First-principles data

Task: estimate the HSE06 hybrid DFT result for CsCl-type CsI (110) (15.9 Å thick layer).
Answer: calculated minimum direct band gap 4.428 eV
As measured, bulk CsI (B2 (CsCl-type), Pm-3m) has a band gap of 6.3 eV.

Task: estimate the DFT (PBEsol) result for LuIn3 (111) (space group Pm-3m) (5.2 Å thick layer).
Answer: average nearest-neighbor distance ⟨d_NN⟩ 3.012 Å, z_max − z_min of the slab's atomic positions 2.871 Å and shortest interatomic distance 2.996 Å

Task: estimate the HSEsol result for HgTe (110) (space group F-43m) (9.4 Å thick layer).
Answer: CBM depth below vacuum 4.3 eV
Measurements on HgTe (F-43m) find an electron affinity of 5.5 eV.

Task: estimate the DFT (PBEsol) result for a neutral vacancy (V(Al)) in Al (27-atom host supercell, chemical potentials taken from the elemental phases) (remark: doubtful).
Answer: E_form 0.7 eV
Measurements on Al (fcc, Fm-3m) find a vacancy formation energy of 0.68 eV (muon trapping).

Task: estimate the DFT (PBE) result for a neutral Al vacancy in RhCoAl2 (space group P4/mmm) (32-atom cell, from the pure elements).
Answer: E_form 2.8 eV

Task: estimate the DFT (PBEsol) result for the (11-20) surface of CuPt-ordered Ga2AsSb (space group R3m) (8.3 Å film).
Answer: VBM depth below vacuum 4.7 eV

Task: estimate the PBE0@PBE result for InGaAl2O6 (space group R3).
Answer: calculated largest energy gap near the Fermi level 5.655 eV and calculated HOMO-LUMO energy gap ΔE_HL 5.655 eV

Q: What does DFT-LDA give for a magnesium-on-bismuth substitution (Mg(Bi)) (next to 1 Se and 5 Te) in BiSbSeTe2 (space group P1) (substitution level 1/6) (remark: doubtful: it includes the strain energy of another functional's geometry)?
A: The substitution energy is -1.0 eV.

Q: What does rigid-ion Morse (force field) give for Zn4Sn2SiGeO12 (space group R3) (remark: doubtful: the cell and its end members may not have kept one structure)?
A: The excess enthalpy over a mechanical mixture of R3 Zn2SnGeO6 and R3 Zn2SnSiO6 is 1.000 meV per atom.

Q: What does DFT (PBE) give for TaVC (11-20) (space group P3m1) (7.5 Å thick layer)?
A: The DOS near E_F (about ±0.2 eV) is 0.781 states/eV per atom.

Task: estimate the DFT (PBE) result for NiCuAl2 (110) (space group P4/mmm) (4.1 Å thick layer).
Answer: E_vac − E_F 4.7 eV

Task: estimate the revTPSS result for rutile GeO2 (001) (5.8 Å thick layer).
Answer: CBM depth below vacuum 5.5 eV

Task: estimate the DFT (PBEsol) result for CdZnNF (space group P3m1).
Answer: bulk modulus B 82 GPa

Q: What does PET-OMAD-S (machine-learned potential) give for CaAgGaSb2 (11-20) (space group P3m1) (9.1 Å thick layer)?
A: The surface energy is 0.5 J m-2.

Task: estimate the DFT (PBE) result for Ti3Cr2N5 (space group C2/m) (remark: doubtful: the k-mesh, or the interpolation on it, may be too coarse).
Answer: DOS near E_F (about ±0.4 eV) 0.388 states/eV per atom

Task: estimate the PBE+D3 result for MgTe (001) (space group Fm-3m) (11.9 Å thick layer) (remark: doubtful: it includes the strain energy of another functional's geometry).
Answer: surface energy 0.4 J m-2

Task: estimate the DFT (PBE) result for In3PAs2 (11-20) (space group P3m1) (6.5 Å thick layer).
Answer: average nearest-neighbor distance ⟨d_NN⟩ 2.616 Å, z_max − z_min of the slab's atomic positions 4.901 Å and shortest interatomic distance 2.544 Å

Q: What does PW91 give for Mg2STe (010) (space group Cm) (10.8 Å thick layer)?
A: The calculated E_gap is 2.3 eV.

Task: estimate the DFT (PBE) result for Bi2O2S (101) (space group I4/mmm) (7.4 Å thick layer).
Answer: CBM depth below vacuum 2.9 eV

Q: What does r2SCAN meta-GGA give for GaAs?
A: The unit cell dimension a is 5.667 Å, the ρ is 5.279 g/cc, the average nearest-neighbor distance ⟨d_NN⟩ is 2.454 Å and the shortest interatomic distance is 2.454 Å.
In the lab, it shows a = 5.653 Å (cubic) and a density of 5.36 g/cm³ (zincblende).

Q: What does DFT-LDA give for a gold-on-germanium substitution (Au(Ge)) (site 1 of 2) in SnGe2SeTe2 (space group Cm) (substitution level 1/8) (remark: doubtful: it includes the strain energy of another functional's geometry)?
A: The substitution energy is 1.2 eV.

Q: What does PBE+D3(BJ) give for HfSnTe4 (space group P2/m)?
A: The DOS near E_F (about ±0.4 eV) is 0.493 states/eV per atom.

Task: estimate the rSCAN result for a sheet of GeC (space group P-6m2) (2L) (remark: doubtful).
Answer: CBM depth below vacuum 2.9 eV

Q: What does DFT-LDA give for a sulfur-on-chlorine substitution (S(Cl)) (13-fold site) in BaCaF2Cl2 (space group P4mm) (with 25% sulfur)?
A: The net spin magnetisation per cell is 1 Bohr magnetons and the max. atomic spin moment m_s is 0.405 Bohr magnetons.